Relaxed structures from a DFT study of these cases:
- atomic P on the stepped Ir(211) surface; 1.4 P atoms/nm²
- subsurface interstitial P under the stepped Ir(211) surface; 1.4 P atoms/nm²
- inward diffusion of P at the stepped Ir(211) surface; 1.4 P atoms/nm²
- outward diffusion of P at the stepped Ir(211) surface; 1.4 P atoms/nm²
- the transition state for diffusion of P into the stepped Ir(211) surface; 1.4 P atoms/nm²

They can include metastable forms, forms that only their symmetry keeps from distorting, and reference structures, such as a clean host or a free molecule. Many lattices were held, and may come from another functional. Learned potentials proposed many of the starting structures, and made any amorphous part.

A slab (56 Ir and 1 P atoms), relaxed in rev-vdW-DF2 with the first 16 atoms held:
57
Lattice="8.6346 0 0 -1.7269 8.4602 0 0 0 23.7" pbc="T T F"
Ir 4.317 1.762 5.5
Ir 6.044 3.878 5.5
Ir -0.864 5.993 5.5
Ir 0.864 8.108 5.5
Ir 6.908 1.41 6.288
Ir 0 3.525 6.288
Ir 1.727 5.64 6.288
Ir 3.454 7.755 6.288
Ir 0.864 1.058 7.076
Ir 2.59 3.173 7.076
Ir 4.317 5.288 7.076
Ir 6.044 7.403 7.076
Ir 3.454 0.705 7.865
Ir 5.181 2.82 7.865
Ir 6.908 4.935 7.865
Ir 0 7.05 7.865
Ir 6.065 0.336 8.625
Ir 7.79 2.453 8.622
Ir 0.884 4.566 8.625
Ir 2.609 6.683 8.62
Ir 1.739 2.106 9.431
Ir 3.469 4.223 9.422
Ir 5.19 6.332 9.422
Ir -1.716 8.45 9.431
Ir 4.326 1.754 10.205
Ir 6.054 3.87 10.204
Ir -0.854 5.986 10.204
Ir 0.874 8.099 10.208
Ir 6.914 1.401 10.979
Ir 0.011 3.52 10.979
Ir 1.736 5.636 10.979
Ir 3.46 7.747 10.979
Ir 0.871 1.052 11.779
Ir 2.601 3.179 11.774
Ir 4.32 5.286 11.793
Ir 6.04 7.392 11.774
Ir 5.177 2.824 12.546
Ir 6.904 4.938 12.546
Ir 3.445 0.715 12.554
Ir -0.011 7.057 12.554
Ir 6.068 0.334 13.33
Ir 7.791 2.451 13.299
Ir 0.886 4.563 13.33
Ir 2.607 6.684 13.336
Ir 1.764 2.109 14.191
Ir 3.478 4.214 14.199
Ir 5.202 6.326 14.199
Ir -1.713 8.425 14.191
Ir 4.332 1.768 14.868
Ir 6.057 3.867 14.87
Ir -0.865 5.977 14.868
Ir 0.881 8.093 14.92
Ir 6.871 1.43 15.597
Ir -0.026 3.557 15.597
Ir 1.677 5.673 15.575
Ir 3.411 7.798 15.575
P 0.596 1.276 16.141

A slab (56 Ir and 1 P atoms), relaxed in rev-vdW-DF2 with the first 16 atoms held:
57
Lattice="8.6346 0 0 -1.7269 8.4602 0 0 0 23.7" pbc="T T F"
Ir 4.317 1.762 5.5
Ir 6.044 3.878 5.5
Ir -0.864 5.993 5.5
Ir 0.864 8.108 5.5
Ir 6.908 1.41 6.288
Ir 0 3.525 6.288
Ir 1.727 5.64 6.288
Ir 3.454 7.755 6.288
Ir 0.864 1.058 7.076
Ir 2.59 3.173 7.076
Ir 4.317 5.288 7.076
Ir 6.044 7.403 7.076
Ir 3.454 0.705 7.865
Ir 5.181 2.82 7.865
Ir 6.908 4.935 7.865
Ir 0 7.05 7.865
Ir 6.064 0.336 8.622
Ir 7.794 2.454 8.624
Ir 0.883 4.566 8.622
Ir 2.608 6.678 8.624
Ir 1.739 2.107 9.431
Ir 3.465 4.22 9.431
Ir 5.195 6.333 9.433
Ir -1.712 8.449 9.433
Ir 4.324 1.757 10.211
Ir 6.051 3.869 10.2
Ir -0.852 5.983 10.205
Ir 0.874 8.103 10.2
Ir 6.915 1.398 10.968
Ir 0.005 3.519 10.981
Ir 1.734 5.637 10.981
Ir 3.467 7.75 10.968
Ir 0.867 1.054 11.793
Ir 2.598 3.167 11.789
Ir 4.322 5.285 11.793
Ir 6.05 7.398 11.792
Ir 3.448 0.701 12.537
Ir 5.183 2.827 12.537
Ir 6.912 4.94 12.556
Ir -0.004 7.046 12.557
Ir 6.068 0.333 13.325
Ir 7.794 2.461 13.312
Ir 0.894 4.558 13.326
Ir 2.601 6.677 13.312
Ir 1.744 2.114 14.192
Ir 3.458 4.214 14.192
Ir 5.194 6.329 14.196
Ir -1.708 8.45 14.196
Ir 6.018 3.857 14.849
Ir 0.879 8.138 14.849
Ir 4.329 1.753 14.859
Ir -0.903 6.025 14.924
Ir 6.855 1.448 15.569
Ir -0.056 3.464 15.635
Ir 1.776 5.707 15.636
Ir 3.407 7.8 15.57
P -0.039 5.319 16.983

A slab (56 Ir and 1 P atoms), relaxed in rev-vdW-DF2 with the first 16 atoms held:
57
Lattice="8.6346 0 0 -1.7269 8.4602 0 0 0 23.7" pbc="T T F"
Ir 4.317 1.762 5.5
Ir 6.044 3.878 5.5
Ir -0.864 5.993 5.5
Ir 0.864 8.108 5.5
Ir 6.908 1.41 6.288
Ir 0 3.525 6.288
Ir 1.727 5.64 6.288
Ir 3.454 7.755 6.288
Ir 0.864 1.058 7.076
Ir 2.59 3.173 7.076
Ir 4.317 5.288 7.076
Ir 6.044 7.403 7.076
Ir 3.454 0.705 7.865
Ir 5.181 2.82 7.865
Ir 6.908 4.935 7.865
Ir 0 7.05 7.865
Ir 6.061 0.335 8.621
Ir 7.786 2.455 8.618
Ir 0.884 4.569 8.622
Ir 2.609 6.682 8.633
Ir 1.729 2.116 9.418
Ir 3.462 4.219 9.419
Ir 5.194 6.34 9.419
Ir -1.727 8.458 9.418
Ir 4.322 1.762 10.206
Ir 6.04 3.881 10.206
Ir -0.862 5.989 10.206
Ir 0.863 8.108 10.21
Ir 6.92 1.4 10.98
Ir 0.013 3.516 10.98
Ir 1.735 5.632 10.988
Ir 3.464 7.749 10.987
Ir 0.861 1.06 11.783
Ir 2.6 3.174 11.78
Ir 6.045 7.394 11.78
Ir 4.346 5.264 11.855
Ir 3.431 0.743 12.548
Ir 5.196 2.809 12.544
Ir 6.922 4.922 12.544
Ir -0.041 7.065 12.548
Ir 6.072 0.338 13.303
Ir 7.785 2.457 13.322
Ir 0.883 4.559 13.304
Ir 2.576 6.71 13.32
Ir 1.75 2.165 14.199
P 4.303 5.299 14.155
Ir 6.864 8.428 14.199
Ir 0.816 8.147 14.841
Ir 4.304 1.688 14.876
Ir -0.793 6.021 14.876
Ir 6.036 3.885 15.001
Ir 3.267 3.896 15.529
Ir 5.471 6.596 15.528
Ir 6.858 1.431 15.568
Ir -0.03 3.57 15.568
Ir 1.61 5.747 15.624
Ir 3.325 7.849 15.624

A slab (56 Ir and 1 P atoms), relaxed in rev-vdW-DF2 with the first 16 atoms held:
57
Lattice="8.6346 0 0 -1.7269 8.4602 0 0 0 23.7" pbc="T T F"
Ir 4.317 1.762 5.5
Ir 6.044 3.878 5.5
Ir -0.864 5.993 5.5
Ir 0.864 8.108 5.5
Ir 6.908 1.41 6.288
Ir 0 3.525 6.288
Ir 1.727 5.64 6.288
Ir 3.454 7.755 6.288
Ir 0.864 1.058 7.076
Ir 2.59 3.173 7.076
Ir 4.317 5.288 7.076
Ir 6.044 7.403 7.076
Ir 3.454 0.705 7.865
Ir 5.181 2.82 7.865
Ir 6.908 4.935 7.865
Ir 0 7.05 7.865
Ir 6.061 0.339 8.628
Ir 7.788 2.454 8.628
Ir 0.882 4.571 8.624
Ir 2.605 6.682 8.624
Ir 1.744 2.123 9.404
Ir 3.46 4.225 9.438
Ir 5.176 6.327 9.404
Ir -1.717 8.452 9.415
Ir 4.322 1.754 10.213
Ir 6.053 3.875 10.213
Ir -0.859 5.985 10.209
Ir 0.871 8.105 10.209
Ir 6.907 1.411 10.973
Ir 0.013 3.528 10.978
Ir 1.742 5.627 10.988
Ir 3.454 7.742 10.978
Ir 0.908 1.066 11.773
Ir 2.597 3.162 11.795
Ir 4.329 5.283 11.795
Ir 6.045 7.357 11.773
Ir 3.437 0.707 12.567
Ir 5.17 2.829 12.551
Ir 6.902 4.951 12.568
Ir 0.013 7.04 12.583
Ir 6.048 0.329 13.341
Ir 7.795 2.469 13.342
Ir 0.884 4.566 13.337
Ir 2.61 6.68 13.337
P 8.404 0.188 13.579
Ir 3.477 4.211 14.218
Ir 1.757 2.11 14.309
Ir 5.192 6.316 14.308
Ir 4.328 1.758 14.88
Ir 6.051 3.868 14.881
Ir -0.857 5.886 14.951
Ir 0.971 8.123 14.951
Ir 6.851 1.456 15.642
Ir -0.029 3.534 15.616
Ir 1.709 5.654 15.594
Ir 3.441 7.781 15.616
Ir -1.504 8.28 15.649

A slab (56 Ir and 1 P atoms), relaxed in rev-vdW-DF2 with the first 16 atoms held:
57
Lattice="8.6346 0 0 -1.7269 8.4602 0 0 0 23.7" pbc="T T F"
Ir 4.317 1.762 5.5
Ir 6.044 3.878 5.5
Ir -0.864 5.993 5.5
Ir 0.864 8.108 5.5
Ir 6.908 1.41 6.288
Ir 0 3.525 6.288
Ir 1.727 5.64 6.288
Ir 3.454 7.755 6.288
Ir 0.864 1.058 7.076
Ir 2.59 3.173 7.076
Ir 4.317 5.288 7.076
Ir 6.044 7.403 7.076
Ir 3.454 0.705 7.865
Ir 5.181 2.82 7.865
Ir 6.908 4.935 7.865
Ir 0 7.05 7.865
Ir 6.066 0.339 8.624
Ir 7.792 2.451 8.626
Ir 0.879 4.57 8.621
Ir 2.606 6.684 8.619
Ir 1.741 2.108 9.416
Ir 3.457 4.217 9.413
Ir 5.183 6.33 9.414
Ir -1.716 8.452 9.437
Ir 4.318 1.758 10.206
Ir 6.054 3.874 10.206
Ir -0.854 5.992 10.214
Ir 0.869 8.1 10.209
Ir 6.913 1.401 10.987
Ir 0.012 3.518 10.977
Ir 1.734 5.63 10.973
Ir 3.457 7.749 10.973
Ir 0.854 1.056 11.797
Ir 2.609 3.168 11.765
Ir 4.32 5.281 11.768
Ir 6.023 7.385 11.782
Ir 5.179 2.825 12.546
Ir 3.454 0.706 12.551
Ir 6.915 4.951 12.559
Ir -0.031 7.053 12.609
Ir 6.044 0.349 13.296
Ir 7.774 2.451 13.339
Ir 0.913 4.55 13.312
Ir 2.619 6.68 13.316
P 0.609 0.178 14.107
Ir 5.133 6.292 14.138
Ir 1.773 2.164 14.231
Ir 3.498 4.229 14.183
Ir 4.337 1.773 14.88
Ir 6.042 3.91 14.867
Ir -0.812 5.909 14.993
Ir 0.989 8.084 14.969
Ir 6.827 1.528 15.588
Ir -0.053 3.558 15.577
Ir 1.726 5.659 15.575
Ir 3.574 7.802 15.598
Ir 6.32 7.786 15.794

A slab (56 Ir and 1 P atoms), relaxed in rev-vdW-DF2 with the first 16 atoms held:
57
Lattice="8.6346 0 0 -1.7269 8.4602 0 0 0 23.7" pbc="T T F"
Ir 4.317 1.762 5.5
Ir 6.044 3.878 5.5
Ir -0.864 5.993 5.5
Ir 0.864 8.108 5.5
Ir 6.908 1.41 6.288
Ir 0 3.525 6.288
Ir 1.727 5.64 6.288
Ir 3.454 7.755 6.288
Ir 0.864 1.058 7.076
Ir 2.59 3.173 7.076
Ir 4.317 5.288 7.076
Ir 6.044 7.403 7.076
Ir 3.454 0.705 7.865
Ir 5.181 2.82 7.865
Ir 6.908 4.935 7.865
Ir 0 7.05 7.865
Ir 6.053 0.336 8.628
Ir 7.775 2.465 8.62
Ir 0.881 4.577 8.628
Ir 2.621 6.672 8.64
Ir 1.777 2.116 9.418
Ir 3.464 4.218 9.429
Ir 5.195 6.338 9.429
Ir -1.718 8.411 9.418
Ir 4.304 1.756 10.219
Ir 6.035 3.885 10.221
Ir -0.86 6.007 10.219
Ir 0.894 8.083 10.226
Ir 6.868 1.404 11.016
Ir -0.002 3.565 11.016
Ir 1.757 5.612 11.008
Ir 3.487 7.732 11.008
P 0.572 1.296 11.198
Ir 2.587 3.112 11.849
Ir 4.327 5.28 11.805
Ir 6.103 7.419 11.85
Ir 3.555 0.662 12.569
Ir 5.154 2.825 12.577
Ir 6.898 4.96 12.577
Ir 0.063 6.958 12.569
Ir 1.053 0.899 13.32
Ir 6.092 0.31 13.382
Ir 7.7 2.525 13.382
Ir 0.914 4.543 13.382
Ir 2.635 6.661 13.364
Ir 3.452 4.183 14.248
Ir 5.226 6.356 14.248
Ir 4.393 1.772 14.937
Ir 6.031 3.887 14.895
Ir -0.858 5.915 14.937
Ir 0.877 8.095 15.024
Ir 1.913 2.274 15.209
Ir 6.788 8.245 15.213
Ir 1.696 5.672 15.631
Ir 3.416 7.778 15.63
Ir 6.845 1.495 15.721
Ir -0.096 3.568 15.721

A slab (56 Ir and 1 P atoms), relaxed in rev-vdW-DF2 with the first 16 atoms held:
57
Lattice="8.6346 0 0 -1.7269 8.4602 0 0 0 23.7" pbc="T T F"
Ir 4.317 1.762 5.5
Ir 6.044 3.878 5.5
Ir -0.864 5.993 5.5
Ir 0.864 8.108 5.5
Ir 6.908 1.41 6.288
Ir 0 3.525 6.288
Ir 1.727 5.64 6.288
Ir 3.454 7.755 6.288
Ir 0.864 1.058 7.076
Ir 2.59 3.173 7.076
Ir 4.317 5.288 7.076
Ir 6.044 7.403 7.076
Ir 3.454 0.705 7.865
Ir 5.181 2.82 7.865
Ir 6.908 4.935 7.865
Ir 0 7.05 7.865
Ir 6.05 0.347 8.623
Ir 7.789 2.457 8.627
Ir 0.893 4.559 8.635
Ir 2.599 6.683 8.625
Ir 1.731 2.104 9.429
Ir 3.467 4.215 9.424
Ir 5.19 6.292 9.408
Ir -1.689 8.459 9.44
Ir 4.312 1.769 10.219
Ir 6.055 3.894 10.224
Ir -0.83 5.974 10.221
Ir 0.852 8.107 10.212
Ir 6.908 1.442 11.011
Ir 0.012 3.511 11.006
Ir 1.769 5.611 11
Ir 3.426 7.748 11.018
P 5.736 7.581 11.232
Ir 2.581 3.14 11.807
Ir 4.341 5.247 11.803
Ir 0.866 1.029 11.86
Ir 3.447 0.715 12.582
Ir 5.176 2.851 12.578
Ir 6.935 4.942 12.583
Ir 0.171 7.015 12.555
Ir 6.442 7.495 13.33
Ir 5.998 0.425 13.39
Ir 7.797 2.487 13.353
Ir 0.913 4.555 13.357
Ir 2.687 6.645 13.388
Ir 3.46 4.181 14.242
Ir 1.682 2.037 14.26
Ir 4.312 1.767 14.903
Ir 6.04 3.833 14.942
Ir 5.018 6.166 14.913
Ir 0.971 8.116 14.938
Ir -0.851 5.985 15.011
Ir 0.273 0.123 15.478
Ir -0.047 3.559 15.621
Ir 1.678 5.659 15.627
Ir 6.865 1.457 15.664
Ir 3.409 7.835 15.721

A slab (56 Ir and 1 P atoms), relaxed in rev-vdW-DF2 with the first 16 atoms held:
57
Lattice="8.6346 0 0 -1.7269 8.4602 0 0 0 23.7" pbc="T T F"
Ir 4.317 1.762 5.5
Ir 6.044 3.878 5.5
Ir -0.864 5.993 5.5
Ir 0.864 8.108 5.5
Ir 6.908 1.41 6.288
Ir 0 3.525 6.288
Ir 1.727 5.64 6.288
Ir 3.454 7.755 6.288
Ir 0.864 1.058 7.076
Ir 2.59 3.173 7.076
Ir 4.317 5.288 7.076
Ir 6.044 7.403 7.076
Ir 3.454 0.705 7.865
Ir 5.181 2.82 7.865
Ir 6.908 4.935 7.865
Ir 0 7.05 7.865
Ir 7.827 2.436 8.634
Ir 0.906 4.533 8.633
Ir 6.057 0.379 8.652
Ir 2.567 6.679 8.652
Ir 5.074 6.432 9.246
Ir 1.752 2.094 9.461
Ir 3.469 4.227 9.487
Ir -1.722 8.445 9.487
Ir 6.07 3.674 10.158
Ir -0.658 6.009 10.157
Ir 4.31 1.736 10.254
Ir 0.888 8.12 10.254
Ir 6.925 1.394 11.061
Ir 0.032 3.499 11.064
Ir 1.748 5.626 11.062
P 5.992 5.685 11.095
Ir 3.485 7.73 11.068
Ir 0.918 1.062 11.856
Ir 2.597 3.118 11.856
Ir 4.102 5.215 12.094
Ir 6.07 7.629 12.095
Ir 3.451 0.707 12.626
Ir 5.182 2.812 12.639
Ir 0.007 7.051 12.638
Ir 7.027 4.838 12.854
Ir 7.829 2.397 13.425
Ir 0.944 4.54 13.425
Ir 6.003 0.369 13.477
Ir 2.566 6.733 13.477
Ir 1.748 2.098 14.316
Ir 5.188 6.339 14.403
Ir 0.035 0.012 14.475
Ir 3.451 4.193 14.476
Ir 4.308 1.769 15.007
Ir 6.02 3.853 15.031
Ir -0.845 6.021 15.031
Ir 0.854 8.115 15.006
Ir 6.859 1.454 15.711
Ir -0.047 3.563 15.681
Ir 1.673 5.679 15.711
Ir 3.382 7.813 15.714

A slab (56 Ir and 1 P atoms), relaxed in rev-vdW-DF2 with the first 16 atoms held:
57
Lattice="8.6346 0 0 -1.7269 8.4602 0 0 0 23.7" pbc="T T F"
Ir 4.317 1.762 5.5
Ir 6.044 3.878 5.5
Ir -0.864 5.993 5.5
Ir 0.864 8.108 5.5
Ir 6.908 1.41 6.288
Ir 0 3.525 6.288
Ir 1.727 5.64 6.288
Ir 3.454 7.755 6.288
Ir 0.864 1.058 7.076
Ir 2.59 3.173 7.076
Ir 4.317 5.288 7.076
Ir 6.044 7.403 7.076
Ir 3.454 0.705 7.865
Ir 5.181 2.82 7.865
Ir 6.908 4.935 7.865
Ir 0 7.05 7.865
Ir 6.064 0.339 8.63
Ir 7.794 2.457 8.608
Ir 0.891 4.565 8.623
Ir 2.611 6.68 8.63
Ir 0.024 0.014 9.411
Ir 1.758 2.096 9.419
Ir 3.471 4.222 9.434
Ir 5.189 6.351 9.444
Ir 4.312 1.765 10.219
Ir 6.038 3.895 10.201
Ir -0.84 6.009 10.198
Ir 0.87 8.101 10.216
Ir 6.911 1.41 10.97
Ir 0.069 3.532 10.966
Ir 1.735 5.648 10.991
Ir 3.453 7.764 11.005
Ir 6.041 7.494 11.704
Ir 0.88 1.065 11.789
Ir 2.621 3.181 11.818
Ir 4.309 5.304 11.848
P 6.997 4.334 12.286
Ir 3.417 0.667 12.587
Ir 5.158 2.8 12.589
Ir -0.043 7.008 12.576
Ir 6.073 0.291 13.348
Ir 2.582 6.666 13.346
Ir 7.806 2.441 13.407
Ir 0.911 4.569 13.361
Ir 6.29 5.922 13.656
Ir 0.045 0.012 14.201
Ir 1.761 2.123 14.214
Ir 3.508 4.255 14.279
Ir 4.304 1.683 14.895
Ir 0.845 8.045 14.935
Ir 5.976 3.656 15.088
Ir 6.885 1.314 15.612
Ir -0.097 3.636 15.608
Ir 1.711 5.686 15.627
Ir -0.817 6.16 15.645
Ir 3.46 7.705 15.564
Ir 5.178 5.965 15.879

A slab (56 Ir and 1 P atoms), relaxed in rev-vdW-DF2 with the first 16 atoms held:
57
Lattice="8.6346 0 0 -1.7269 8.4602 0 0 0 23.7" pbc="T T F"
Ir 4.317 1.762 5.5
Ir 6.044 3.878 5.5
Ir -0.864 5.993 5.5
Ir 0.864 8.108 5.5
Ir 6.908 1.41 6.288
Ir 0 3.525 6.288
Ir 1.727 5.64 6.288
Ir 3.454 7.755 6.288
Ir 0.864 1.058 7.076
Ir 2.59 3.173 7.076
Ir 4.317 5.288 7.076
Ir 6.044 7.403 7.076
Ir 3.454 0.705 7.865
Ir 5.181 2.82 7.865
Ir 6.908 4.935 7.865
Ir 0 7.05 7.865
Ir 6.062 0.337 8.613
Ir 7.791 2.449 8.623
Ir 0.888 4.571 8.606
Ir 2.611 6.685 8.633
Ir 1.738 2.104 9.426
Ir 3.472 4.212 9.432
Ir 5.196 6.332 9.432
Ir -1.719 8.45 9.433
Ir 4.32 1.757 10.211
Ir 6.051 3.872 10.211
Ir -0.86 5.989 10.205
Ir 0.876 8.097 10.196
Ir 6.908 1.391 10.997
Ir 0.033 3.534 10.97
Ir 1.741 5.62 10.971
Ir 3.454 7.755 10.967
Ir 0.867 1.046 11.798
Ir 2.579 3.169 11.798
Ir 4.311 5.287 11.789
Ir 6.044 7.396 11.783
Ir 0.042 7.034 12.513
Ir 3.452 0.737 12.563
Ir 5.194 2.816 12.599
Ir 6.91 4.917 12.612
P 7.634 2.634 12.928
Ir 2.642 6.707 13.325
Ir 6.066 0.318 13.377
Ir 0.905 4.569 13.361
Ir -1.654 8.281 14.108
Ir 1.672 2.109 14.212
Ir 3.449 4.22 14.193
Ir 5.189 6.326 14.191
Ir 0.871 8.096 14.847
Ir 4.2 1.823 14.875
Ir -0.841 5.996 14.888
Ir 6 3.899 15.007
Ir 7.699 1.808 15.075
Ir 1.797 5.752 15.6
Ir 3.389 7.835 15.647
Ir 0.102 3.893 15.829
Ir 5.887 1.477 16.672

A slab (56 Ir and 1 P atoms), relaxed in rev-vdW-DF2 with the first 16 atoms held:
57
Lattice="8.6346 0 0 -1.7269 8.4602 0 0 0 23.7" pbc="T T F"
Ir 4.317 1.762 5.5
Ir 6.044 3.878 5.5
Ir -0.864 5.993 5.5
Ir 0.864 8.108 5.5
Ir 6.908 1.41 6.288
Ir 0 3.525 6.288
Ir 1.727 5.64 6.288
Ir 3.454 7.755 6.288
Ir 0.864 1.058 7.076
Ir 2.59 3.173 7.076
Ir 4.317 5.288 7.076
Ir 6.044 7.403 7.076
Ir 3.454 0.705 7.865
Ir 5.181 2.82 7.865
Ir 6.908 4.935 7.865
Ir 0 7.05 7.865
Ir 6.064 0.339 8.603
Ir 7.792 2.452 8.619
Ir 0.888 4.571 8.607
Ir 2.609 6.694 8.636
Ir 1.738 2.104 9.431
Ir 3.474 4.221 9.421
Ir 5.195 6.339 9.427
Ir -1.725 8.452 9.424
Ir 4.312 1.755 10.207
Ir 6.047 3.873 10.209
Ir -0.866 5.993 10.208
Ir 0.867 8.106 10.199
Ir 6.898 1.391 10.998
Ir 0.055 3.536 10.973
Ir 1.74 5.637 10.953
Ir 3.461 7.759 10.972
Ir 0.881 1.028 11.8
Ir 2.587 3.158 11.777
Ir 4.308 5.297 11.776
Ir 6.049 7.4 11.778
Ir 3.432 0.733 12.57
Ir 5.147 2.786 12.638
Ir 6.904 4.892 12.613
Ir 0.014 7.01 12.55
P 7.618 2.629 12.876
Ir 0.942 4.584 13.307
Ir 2.628 6.728 13.331
Ir 6.081 0.318 13.375
Ir 3.497 4.295 14.142
Ir -1.665 8.306 14.117
Ir 5.17 6.36 14.202
Ir 3.924 1.85 14.89
Ir -0.881 5.967 14.904
Ir 0.832 8.047 14.865
Ir 7.921 1.969 14.999
Ir 5.98 3.938 15.025
Ir 1.635 2.967 15.339
Ir 1.679 5.64 15.605
Ir 3.328 7.941 15.618
Ir 5.93 1.684 16.438
Ir -0.417 4.037 16.442

A slab (56 Ir and 1 P atoms), relaxed in rev-vdW-DF2 with the first 16 atoms held:
57
Lattice="8.6346 0 0 -1.7269 8.4602 0 0 0 23.7" pbc="T T F"
Ir 4.317 1.762 5.5
Ir 6.044 3.878 5.5
Ir -0.864 5.993 5.5
Ir 0.864 8.108 5.5
Ir 6.908 1.41 6.288
Ir 0 3.525 6.288
Ir 1.727 5.64 6.288
Ir 3.454 7.755 6.288
Ir 0.864 1.058 7.076
Ir 2.59 3.173 7.076
Ir 4.317 5.288 7.076
Ir 6.044 7.403 7.076
Ir 3.454 0.705 7.865
Ir 5.181 2.82 7.865
Ir 6.908 4.935 7.865
Ir 0 7.05 7.865
Ir 6.043 0.323 8.592
Ir 7.798 2.446 8.61
Ir 0.892 4.59 8.592
Ir 2.608 6.683 8.64
Ir 1.753 2.081 9.425
Ir -1.688 8.441 9.425
Ir 3.447 4.225 9.452
Ir 5.184 6.353 9.452
Ir 5.979 3.931 10.108
Ir 4.31 1.748 10.228
Ir -0.85 6.003 10.229
Ir 0.874 8.099 10.231
Ir 6.906 1.206 10.901
Ir 0.2 3.567 10.901
Ir 1.743 5.661 11.03
Ir 3.437 7.735 11.03
Ir 2.584 3.168 11.822
Ir 6.048 7.41 11.821
Ir 0.865 1.056 11.858
Ir 4.314 5.29 11.858
P 6.969 3.123 11.974
Ir 3.437 0.681 12.598
Ir 0.02 7.071 12.599
Ir 4.953 2.796 12.775
Ir 6.886 5.163 12.774
Ir 6.083 0.335 13.408
Ir 0.889 4.548 13.408
Ir 2.611 6.68 13.386
Ir 7.945 2.326 13.776
Ir 1.816 2.102 14.3
Ir 3.446 4.253 14.341
Ir 5.157 6.348 14.341
Ir -1.697 8.376 14.3
Ir 0.874 8.1 14.95
Ir 4.31 1.713 15.031
Ir 6.066 3.86 15.03
Ir -0.817 6.01 15.031
Ir 1.703 5.705 15.69
Ir 3.385 7.766 15.689
Ir 6.782 1.365 15.784
Ir 0.019 3.658 15.784

A slab (56 Ir and 1 P atoms), relaxed in rev-vdW-DF2 with the first 16 atoms held:
57
Lattice="8.6346 0 0 -1.7269 8.4602 0 0 0 23.7" pbc="T T F"
Ir 4.317 1.762 5.5
Ir 6.044 3.878 5.5
Ir -0.864 5.993 5.5
Ir 0.864 8.108 5.5
Ir 6.908 1.41 6.288
Ir 0 3.525 6.288
Ir 1.727 5.64 6.288
Ir 3.454 7.755 6.288
Ir 0.864 1.058 7.076
Ir 2.59 3.173 7.076
Ir 4.317 5.288 7.076
Ir 6.044 7.403 7.076
Ir 3.454 0.705 7.865
Ir 5.181 2.82 7.865
Ir 6.908 4.935 7.865
Ir 0 7.05 7.865
Ir 6.062 0.341 8.622
Ir 7.795 2.45 8.624
Ir 0.881 4.565 8.623
Ir 2.604 6.684 8.627
Ir 1.729 2.098 9.436
Ir 3.467 4.222 9.434
Ir 5.2 6.34 9.413
Ir -1.718 8.452 9.416
Ir 4.323 1.759 10.212
Ir 6.066 3.861 10.211
Ir -0.861 5.989 10.208
Ir 0.864 8.105 10.209
Ir 6.918 1.389 10.976
Ir 0.016 3.519 10.976
Ir 1.74 5.637 10.967
Ir 3.462 7.74 10.961
Ir 0.849 1.063 11.832
Ir 2.563 3.163 11.778
Ir 4.326 5.284 11.792
Ir 6.06 7.419 11.769
Ir 6.92 4.923 12.549
Ir -0.004 7.047 12.542
Ir 3.448 0.712 12.554
Ir 5.187 2.814 12.551
Ir 6.045 0.301 13.293
Ir 0.896 4.597 13.297
Ir 2.608 6.687 13.309
P 7.413 2.735 13.586
Ir 1.754 2.065 14.153
Ir 3.486 4.261 14.161
Ir 5.203 6.36 14.19
Ir -1.699 8.409 14.189
Ir -0.856 5.987 14.882
Ir 0.867 8.069 14.868
Ir 4.304 1.774 14.965
Ir 6.003 3.949 14.988
Ir 6.896 1.438 15.486
Ir -0.01 3.511 15.542
Ir 1.726 5.654 15.612
Ir 3.404 7.811 15.562
Ir 2.482 3.275 16.289
